Calculated properties

Calculations on rhombohedral CoNi₂Ag (R-3m) with DFT (PBEsol) yield an average volume per atom of 12.1 Å^3/atom. With HSE12, we obtain for L12 Ni3Sn (Pm-3m) (+3% biaxial strain in the (001) plane, other dimensions held) a mean density of states in a window of roughly ±0.2 eV centred on E_F of 0.284 states/eV per atom, an average electron speed at the Fermi level of 2.930 10⁵ m/s, an E_strain of 25.72 meV per atom and an average in-plane stress (tensile positive) of 10.31 GPa. Calculations on trigonal GeSi₂ (P-3m1) (at 0.5 GPa) with DFT (PBEsol) (remark: without LO-TO splitting) yield a top zone-centre optical mode of 491 1/cm. With DFT (PBEsol), we obtain for CaHfPt2Sn (I-4m2) a formation energy per atom of -0.84 eV/atom. Calculations on LiMgLaPd2 (I-4m2) with DFT (PBEsol) yield a lowest q = 0 optical phonon frequency ν_opt (minus sign if imaginary) of 81.41 1/cm. Calculations on cubic TaMn (Pm-3m) with SCAN+rVV10 yield a mean density of states in a window of roughly ±0.2 eV centred on E_F of 0.231 states/eV per atom and an average electron speed at the Fermi level of 7.616 10⁵ m/s. With DFT (r2SCAN), we obtain for AlB2-type zirconium boride (+1% biaxial strain in the (10-10) plane, other dimensions held) a mean nearest-neighbour distance of 2.071 Å, a distance from zirconium to the closest atom in its first coordination shell of 2.562 Å and a maximum first-shell bond length around zirconium of 2.571 Å. Calculations on B19 MoRh with MS-PBEl yield an average volume per atom of 14.4 Å^3/atom. With vdW-DF-cx, we obtain for orthorhombic MgFe₂O₃ (Immm) a mean density of states in a window of roughly ±0.4 eV centred on E_F of 0.477 states/eV per atom, a spin polarization around the Fermi energy of -78.10 % and a maximum local spin moment of 3.571 Bohr magnetons. Calculations on Pd4PtAg4 (I4/mmm) (+2% uniaxial strain along [001], other dimensions held) with DFT (PBEsol) (remark: without LO-TO splitting) yield a top zone-centre optical mode of 178 1/cm. Calculations on trigonal BaCaLi₂P₂ (P-3m1) with r2SCAN-L yield an average volume per atom of 21.7 Å^3/atom. Calculations on tetragonal Ir₂PdIn₂Ga (I4mm) with DFT (PBEsol) yield an average volume per atom of 15.8 Å^3/atom.